Computed values

AMSET (on r2SCAN's bands) predicts that SrSnS3 [Pnma] has an electron mobility in the photodiode of 24.8 cm²/(V s) and a mobility μp of holes in the photodiode material of 13.3 cm²/(V s).
AMSET (on r2SCAN's bands) gives TlScMo2O8 [P-3m1] an electron mobility in the photodiode of 2.9 cm²/(V s) and a mobility μp of holes in the photodiode material of 2.4 cm²/(V s).
AMSET (on r2SCAN's bands) gives BaTe4O9 [C2/c] an electron mobility in the photodiode of 10.3 cm²/(V s) and a mobility μp of holes in the photodiode material of 3.0 cm²/(V s).
AMSET (on HSE06's bands) predicts that SrLa2Te4 [I-42d] has an electron mobility in the photodiode of 45.7 cm²/(V s) and a mobility μp of holes in the photodiode material of 36.2 cm²/(V s).
AMSET (on r2SCAN's bands) predicts that Hg6Sb5Br7 [Pa-3] has an electron mobility in the photodiode of 7.9 cm²/(V s) and a mobility μp of holes in the photodiode material of 0.9 cm²/(V s).
AMSET (on r2SCAN's bands) gives CaC4O4 [I4_1/amd] an electron mobility in the photodiode of 2.0 cm²/(V s) and a mobility μp of holes in the photodiode material of 1.2 cm²/(V s).
AMSET (on HSE06's bands) predicts that NaSrLaBr6 [P3] (wavelength: 193, thickness: 1000, diameter: 30, bias: 2, gap: HSE06, bands: hse06) has an electron mobility in the photodiode of 1.3 cm²/(V s) and a mobility μp of holes in the photodiode material of 1.7 cm²/(V s).
AMSET (on HSE06's bands) gives Ba2Ag2Se3 [C2/m] an electron mobility in the photodiode of 84.5 cm²/(V s) and a mobility μp of holes in the photodiode material of 15.0 cm²/(V s).
AMSET (on r2SCAN's bands) predicts that inverse spinel Zn2SnO4 [Imma] has an electron mobility in the photodiode of 240.0 cm²/(V s) and a mobility μp of holes in the photodiode material of 8.6 cm²/(V s).
AMSET (on r2SCAN's bands) gives HfGe2O6 [C2/c] (wavelength: 155, thickness: 2000, diameter: 50, bias: 3, gap: HSE06, bands: semilocal) an electron mobility in the photodiode of 46.6 cm²/(V s) and a mobility μp of holes in the photodiode material of 2.9 cm²/(V s).
AMSET (on r2SCAN's bands) gives Ba7SiN6 [Pbcn] an electron mobility in the photodiode of 41.7 cm²/(V s) and a mobility μp of holes in the photodiode material of 3.4 cm²/(V s).
AMSET (on r2SCAN's bands) gives HgAu3I3 [C2/m] an electron mobility in the photodiode of 19.2 cm²/(V s) and a mobility μp of holes in the photodiode material of 15.1 cm²/(V s).
AMSET (on r2SCAN's bands) gives TlNbCl6 [C2/c] an electron mobility in the photodiode of 1.4 cm²/(V s) and a mobility μp of holes in the photodiode material of 0.2 cm²/(V s).
AMSET (on r2SCAN's bands) predicts that 27R-SiC [R3m] has an electron mobility in the photodiode of 1545.7 cm²/(V s) and a mobility μp of holes in the photodiode material of 322.0 cm²/(V s).
AMSET (on r2SCAN's bands) gives kotoite-type Mg3(BO3)2 an electron mobility in the photodiode of 98.6 cm²/(V s) and a mobility μp of holes in the photodiode material of 5.1 cm²/(V s).
AMSET (on r2SCAN's bands) gives Ca2CdSb2 [Pnma] an electron mobility in the photodiode of 60.3 cm²/(V s) and a mobility μp of holes in the photodiode material of 99.0 cm²/(V s).